Simulation summary

[HISS] an O vacancy with added Cl near the interface of amorphous Al2O3 on bixbyite In2O3(001), 0.1 Å into the amorphous Al2O3 from interface 1 (remark: one site in one model; shallow levels aren't counted): lowest-energy charge state throughout the gap of In₂O₃ (bixbyite) = 1 e